First-principles data

With PBEsol, we obtain for the (11-20) face of rhombohedral ordered Ga0.75Al0.25As (space group No. 160) (8.0 Å film) an E_vac − E_VBM of 5.08 eV.
With PBEsol, we obtain for WMoGeSi3 (space group P4mm) a length of lattice vector a of 3.225 angstrom and a unit-cell edge length c of 7.917 angstrom.
With PET-OMat-S (machine-learned potential), we obtain for monoclinic OsSbS (space group No. 14) a cell volume per atom of 19.0 Å^3/atom.
With LDA (VWN), we obtain for fcc Pd (remark: doubtful: the average over energy may be far from the value at the Fermi level itself, and can even change the other way) a D(E) averaged from about 0.2 eV below to about 0.2 eV above EF of 2.141 states/eV per atom.
With AM05, we obtain for a neutral molybdenum antisite on the tellurium site (MoTe) in trigonal MoSTe (space group No. 164) (under +3% of biaxial strain in the (0001) plane (on the ordered crystal's own axes), 24-atom cell) a theoretical E_LUMO − E_HOMO of 0.000 eV.
Calculations on rhombohedral RuCoAl2 (space group No. 166) with r2SCAN yield an E_f of -0.66 eV atom⁻¹.
With PBE, we obtain for a rhenium substitutional on molybdenum (ReMo) in beta-MoGe2 (1 in 9) a D(E) averaged from about 0.4 eV below to about 0.4 eV above EF of 0.263 states/eV per atom.
With PBEsol, we obtain for a neutral Sn vacancy in SnCdTe2 (space group R-3m) (28-atom cell, from the pure elements) a formation energy of 0.72 eV.
With PBE, we obtain for the (100) face of orthorhombic ordered Sr0.5Ca0.5H2 (space group No. 31) (5.6 Å film) a film thickness measured between the outermost atomic centers of 4.898 angstrom and a separation of the closest pair of atoms of 2.123 angstrom.
Calculations on the (010) face of monoclinic GaAlO3 (space group No. 9) (5.6 Å film) with PBEsol yield an EA of 4.01 eV.
With PBE+D3(BJ), we obtain for GaBNAs (space group P-6m2) a cell volume per atom of 15.8 Å^3/atom.
With PET-OMat-S (machine-learned potential), we obtain for hexagonal ScIn3C3 (space group No. 187) (remark: without LO-TO splitting) an ω_max(Γ) of 508 cm^-1.
Calculations on the (111) face of L12 PdPt3 (6.9 Å film) with LDA (VWN) yield a theoretical energy band gap of 0.00 eV.
Calculations on tetragonal Mn2NiZn (space group No. 123) with SevenNet-0 (machine-learned potential) yield a GH of 49.39 GPa, a Hill-averaged Young's modulus of 130.9 GPa, an elastic tensor component C11 of 200.6 GPa, an elastic tensor component C12 of 136.7 GPa, an elastic tensor component C13 of 78.33 GPa and an elastic tensor component C33 of 162.9 GPa.
Calculations on a bismuth substitutional on magnesium (BiMg) in tetragonal KMgScN2 (space group No. 115) (1 in 8) with PBE (remark: doubtful: it includes the strain energy of another functional's geometry) yield a substitutional energy of 3.20 eV.
Calculations on a neutral Sb vacancy in In2AlAs2Sb (space group P3m1) (24-atom cell) with HSE06 (remark: doubtful: the step to a band edge, which was taken from another method's bands, may not hold here) yield a theoretical E_LUMO − E_HOMO of 0.000 eV.
Calculations on a neutral oxygen-site vacancy (VO) (site 3 of 6) in orthorhombic ordered Hf0.75Zr0.25O2 (space group No. 38) (24-atom cell, from the pure elements) with PBE (remark: doubtful: it includes the strain energy of another functional's geometry) yield a formation energy of 5.70 eV.
With PBE0@PBE, we obtain for the (110) surface of NaH (space group Fm-3m) (3.4 Å film) an EA of 0.88 eV.
Calculations on a neutral silicon-site vacancy (VSi) (site 2 of 2) in orthorhombic NbTi3Si4 (space group No. 47) (under -1.2% of biaxial strain in the (001) plane (on the ordered crystal's own axes), 32-atom cell) with PBEsol yield a D(E) averaged from about 0.4 eV below to about 0.4 eV above EF of 0.637 states/eV per atom.
Calculations on Ge substituting for Ga (site 2 of 5) in InGa5As6 (space group P3m1) (1 in 20) with r2SCAN (remark: doubtful) yield a net magnetic moment of the simulation cell (spin only) of 0.333 μB and a largest atomic spin magnetic moment of 0.046 μB.
With r2SCAN, we obtain for trigonal CSi3 (space group No. 156) a cell volume per atom of 14.7 Å^3/atom.
Calculations on a neutral titanium-site vacancy (VTi) (site 2 of 3) in tetragonal ordered Ti3In0.5Al0.5C (space group No. 123) (30-atom cell) with LDA (remark: doubtful: the average over energy may be far from the value at the Fermi level itself, and can even change the other way) yield a D(E) averaged from about 0.4 eV below to about 0.4 eV above EF of 0.658 states/eV per atom.
Calculations on WMoS2Se2 (space group Cm) with PBE+D3(BJ) yield a cell volume per atom of 18.6 Å^3/atom.
With PBE, we obtain for a copper substitutional on zinc (CuZn) in tetragonal ordered Mg0.5Cd0.25Zn0.25S (space group No. 121) (under +1.2% of biaxial strain in the (001) plane, 1 in 4) a substitutional energy of 1.96 eV.
Calculations on the (11-20) surface of 2H-SiC (space group P63mc) (9.2 Å film, hydrogen-capped) with HSE06@PBE yield a theoretical energy band gap of 3.82 eV. As measured, bulk SiC (2H, P63mc) has a band gap of 3.3 eV (298 K, indirect, approximate).
Calculations on a (001) film of TiSi2 (about 7 Å thick, with Sn for the outermost Si) with PBEsol yield a D(E) averaged from about 0.2 eV below to about 0.2 eV above EF of 0.645 states/eV per atom.
With rev-vdW-DF2, we obtain for the (100) face of orthorhombic Mn2InB2 (space group No. 65) (7.2 Å film) (remark: doubtful) a D(E) averaged from about 0.2 eV below to about 0.2 eV above EF of 1.270 states/eV per atom.
Calculations on trigonal LiCaGaAs2 (space group No. 156) with HSE06 yield a theoretical energy band gap of 0.20 eV.
Calculations on a sheet of ordered GeSe0.75Te0.25 with PBEsol (remark: doubtful: the k-mesh, or the interpolation on it, may be too coarse) yield a length of lattice vector a of 8.002 angstrom, a unit-cell edge length b of 8.245 angstrom and a distance between the outermost atomic planes of 2.899 angstrom.
With PBEsol, we obtain for a neutral Nb vacancy (site 2 of 5) in Nb7MoN8 (space group Pmm2) (32-atom cell, from the pure elements) a formation energy of 2.43 eV.
Calculations on a neutral Li vacancy in LiMgN (space group Pnma) (24-atom cell) with LDA (remark: doubtful: the moment doesn't fit the electron count, so bands are partly filled on this k-mesh) yield a net magnetic moment of the simulation cell (spin only) of 0.808 μB and a largest atomic spin magnetic moment of 0.133 μB.
With PBE+D3(BJ), we obtain for monoclinic ordered W0.75Mo0.25Se2 (space group No. 6) an E_f of -0.48 eV atom⁻¹.